Simulation summary

monoclinic ZrIn2BaF8 (space group P2/m) by DFT-r2SCAN → valence-band separation E_v1 − E_v2 0.68 eV
Fe5Rh (space group C2/m) by DFT-r2SCAN → logarithmic volume derivative of the magnetic moment 0.49, bulk modulus (K) 188 GPa